barium strontium oxide BaSr₃O₃ in R3m by PBEsol => hole conductivity effective mass (directional harmonic mean) 1.101 m_e, Hill shear modulus 12.84 GPa, isotropic Young's modulus in the Voigt–Reuss–Hill (VRH) scheme 34.91 GPa, highest phonon frequency at q = 0 for the cell used in the calculation 352.8 1/cm, energy relative to the composition-weighted average of Ba₄O₃ and Sr₄O₃ in their P-43m forms 6.435 meV/atom, Poisson's ratio ν_H in the Hill approximation 0.359
ordered In₀.₂Ga₀.₈As in R3m by PBEsol => minimum optical phonon frequency ω_min at the Γ point (imaginary modes negative) 36.58 1/cm, lattice thermal conductivity (κ_xx + κ_yy + κ_zz)/3 at 300 K 17.89 W m⁻¹ K⁻¹, phonon thermal conductivity κ_ph in the plane normal to c at 300 K 20.10 W m⁻¹ K⁻¹, lattice thermal conductivity parallel to c (300 K) 13.45 W m⁻¹ K⁻¹, mean phonon thermal conductivity κ_ph at 300 K, excluding phonon-isotope scattering 18.08 W m⁻¹ K⁻¹